Simulation summary

1. ordered MgSe₀.₅S₀.₅ (space group R3̄m), fluorine substituting for selenium: HSE06 (+1/0) CTL above the VBM 2.88 eV, (+1/0) CTL below the CBM 0.02 eV
2. MgBeSi₂P₄ (space group I4̄), lithium substituting for magnesium: r2SCAN with HSE06 band edges (remark: further charges may be stable) (0/−1) CTL above the VBM 0.45 eV, (0/−1) CTL below the CBM 1.53 eV
3. Cu₂CdGeSe₂S₂ (space group Fmm2), hydrogen interstitial defect: r2SCAN with HSE06 band edges (+1/−1) CTL above the VBM 1.03 eV, (+1/−1) CTL below the CBM 0.18 eV
4. Y₂ZnS₄ (space group Pnma), sulfur vacancy, 8d: 0.17, 0.52, 0.25: HSE06 (remark: further charges may be stable) (+2/0) CTL above the VBM 2.10 eV, (+2/0) CTL below the CBM 1.28 eV
5. ordered Sn₀.₅Ge₀.₅O₂ (space group Cmmm), antimony substituting for tin: r2SCAN with HSE06 band edges (+1/0) CTL above the VBM 2.95 eV, (+1/0) CTL below the CBM 0.02 eV
6. YIn₃S₆ (space group P2₁/m), terbium substituting for yttrium: HSE06 (remark: 4f levels left out) (+2/0) CTL above the VBM 0.54 eV, (+2/0) CTL below the CBM 1.43 eV
7. WO(P₂O₇) (space group C2/m), carbon substituting for oxygen, 8j site at (0.11, 0.26, 0.11): r2SCAN+rVV10 with HSE06 band edges (remark: further charges may be stable) (0/−1) CTL above the VBM 2.76 eV, (0/−1) CTL below the CBM 0.84 eV
8. M'-LuTaO4 (space group P2/c), Mg on Lu's site: HSE06 (remark: further charges may be stable) (+1/0) CTL above the VBM 0.12 eV, (+1/0) CTL below the CBM 5.63 eV, (0/−1) CTL above the VBM 0.64 eV, (0/−1) CTL below the CBM 5.12 eV
9. ScSiTe3 (space group P-31m), F on Te's site: r2SCAN+rVV10 with HSE06 band edges (+1/−1) CTL above the VBM 0.96 eV, (+1/−1) CTL below the CBM 0.28 eV
10. CuAu-ordered GaAs₀.₅P₀.₅, hydrogen interstitial defect: r2SCAN with HSE06 band edges (+1/−1) CTL above the VBM 1.04 eV, (+1/−1) CTL below the CBM 0.86 eV
11. clinoenstatite (MgSiO3) (space group P21/c), N on O's site, site 4e at 0.39 0.22 0.51: HSE06 (+1/0) CTL above the VBM 1.06 eV, (+1/0) CTL below the CBM 5.68 eV, (0/−1) CTL above the VBM 2.73 eV, (0/−1) CTL below the CBM 4.01 eV
12. theta-alumina, aluminum vacancy, on the 4i (0.09, 0, 0.3) site: HSE06 (−2/−3) CTL above the VBM 1.97 eV, (−2/−3) CTL below the CBM 4.61 eV
13. Au₃SnP₇ (space group P2₁/m), sulfur substituting for phosphorus, 4f site at (0.28, 0.09, 0.2): DD-RSH-CAM (+1/0) CTL above the VBM 0.38 eV, (+1/0) CTL below the CBM 0.01 eV
14. diamond (carbon), chromium interstitial defect: r2SCAN with HSE06 band edges (+2/+1) CTL above the VBM 0.61 eV, (+2/+1) CTL below the CBM 4.70 eV, (+1/0) CTL above the VBM 1.33 eV, (+1/0) CTL below the CBM 3.97 eV, (0/−1) CTL above the VBM 3.80 eV, (0/−1) CTL below the CBM 1.50 eV
15. CaGeSiO5 (space group C2/c), Si vacancy: HSE06 (+3/+2) CTL above the VBM 0.11 eV, (+3/+2) CTL below the CBM 5.61 eV, (+2/+1) CTL above the VBM 1.93 eV, (+2/+1) CTL below the CBM 3.79 eV, (+1/−2) CTL above the VBM 2.41 eV, (+1/−2) CTL below the CBM 3.32 eV
16. Al₄SnSe₇ (space group Pc), antimony substituting for tin: HSE06 (+1/−1) CTL above the VBM 1.96 eV, (+1/−1) CTL below the CBM 1.25 eV, (−1/−3) CTL above the VBM 2.79 eV, (−1/−3) CTL below the CBM 0.42 eV
17. ordered Hg₀.₂₅Cd₀.₇₅S (space group P4̄3m), interstitial cadmium: HSE06 (remark: further charges may be stable) (+2/+1) CTL above the VBM 1.61 eV, (+2/+1) CTL below the CBM 0.06 eV, (+1/0) CTL above the VBM 1.65 eV, (+1/0) CTL below the CBM 0.01 eV
18. c-silicon, copper interstitial defect: HSE06 (+1/0) CTL above the VBM 1.12 eV, (+1/0) CTL below the CBM 0.03 eV [measured: Si (Fd-3m): defect level below the conduction band = 0.15 eV (for Cu, donor, interstitial Cu)]
19. CaMg₃SiN₄ (space group I4₁/a), silicon vacancy: HSE06 (+4/+3) CTL above the VBM 0.60 eV, (+4/+3) CTL below the CBM 3.11 eV, (+3/+2) CTL above the VBM 0.98 eV, (+3/+2) CTL below the CBM 2.72 eV, (+2/+1) CTL above the VBM 1.39 eV, (+2/+1) CTL below the CBM 2.32 eV
20. m-hafnium oxide, nitrogen substituting for oxygen next to an oxygen vacancy: HSE06 (remark: the host may rearrange around N_O–v_O(+5)) (+5/+4) CTL above the VBM 1.01 eV, (+5/+4) CTL below the CBM 4.68 eV
21. ordered Mg₀.₇₅Hg₀.₂₅Te (space group P4̄3m), fluorine substituting for tellurium: r2SCAN+rVV10 with HSE06 band edges (+1/−1) CTL above the VBM 1.28 eV, (+1/−1) CTL below the CBM 0.70 eV
22. TlDySe₂ (space group R3̄m), antisite thallium on the selenium sublattice: r2SCAN+rVV10 with HSE06 band edges (remark: further charges may be stable; 4f levels left out) (+3/+2) CTL above the VBM 0.15 eV, (+3/+2) CTL below the CBM 1.55 eV, (+2/+1) CTL above the VBM 0.30 eV, (+2/+1) CTL below the CBM 1.40 eV, (+1/0) CTL above the VBM 0.46 eV, (+1/0) CTL below the CBM 1.24 eV
23. Ba₂CaC₆O₆N₆ (space group R3̄), silicon substituting for nitrogen: HSE06 (+3/+2) CTL above the VBM 0.81 eV, (+3/+2) CTL below the CBM 5.22 eV, (+2/+1) CTL above the VBM 2.11 eV, (+2/+1) CTL below the CBM 3.92 eV, (+1/0) CTL above the VBM 3.26 eV, (+1/0) CTL below the CBM 2.77 eV
24. α-vanadium pentoxide, hydrogen interstitial defect: r2SCAN+rVV10 with HSE06 band edges (+1/0) CTL above the VBM 2.44 eV, (+1/0) CTL below the CBM 0.82 eV
25. Y3Au3Bi4 (space group I-43d), interstitial Au: HSE06 (+1/0) CTL above the VBM 0.74 eV, (+1/0) CTL below the CBM 0.00 eV
26. Cu2GaBS4 (space group I-4), S vacancy: r2SCAN with HSE06 band edges (remark: further charges may be stable) (+2/0) CTL above the VBM 0.42 eV, (+2/0) CTL below the CBM 2.66 eV, (0/−1) CTL above the VBM 1.84 eV, (0/−1) CTL below the CBM 1.24 eV, (−1/−2) CTL above the VBM 2.21 eV, (−1/−2) CTL below the CBM 0.87 eV
27. niobium trisulfide-I, fluorine substituting for sulfur, on the 2i (0.04, 0.13, 0.84) site: HSE06 (+1/0) CTL above the VBM 0.27 eV, (+1/0) CTL below the CBM 0.82 eV, (0/−1) CTL above the VBM 0.76 eV, (0/−1) CTL below the CBM 0.33 eV
28. HfMo₂O₈ (hafnium molybdate) (space group P3̄1c), chlorine substituting for oxygen, on the 12i (0.05, 0.36, 0.8) site: HSE06 (+1/0) CTL above the VBM 3.50 eV, (+1/0) CTL below the CBM 1.17 eV
29. ZrS₃ (zirconium trisulfide) (space group P2₁/m), phosphorus substituting for sulfur, reduced coordinates (0.03, 0.25, 0.83), position 2e: DD-RSH-CAM (0/−1) CTL above the VBM 1.46 eV, (0/−1) CTL below the CBM 0.77 eV
30. Mg₂NF (space group I4₁/amd), magnesium vacancy: HSE06 (−1/−2) CTL above the VBM 1.34 eV, (−1/−2) CTL below the CBM 2.26 eV
31. rhombohedral boron monosulfide, fluorine substituting for sulfur: r2SCAN+rVV10 with HSE06 band edges (+1/0) CTL above the VBM 1.00 eV, (+1/0) CTL below the CBM 1.96 eV, (0/−1) CTL above the VBM 2.05 eV, (0/−1) CTL below the CBM 0.90 eV
32. monoclinic lanthanum tantalate, interstitial oxygen: HSE06 (remark: further charges may be stable) (+4/+2) CTL above the VBM 0.66 eV, (+4/+2) CTL below the CBM 4.37 eV, (+2/0) CTL above the VBM 1.01 eV, (+2/0) CTL below the CBM 4.02 eV, (0/−2) CTL above the VBM 2.67 eV, (0/−2) CTL below the CBM 2.36 eV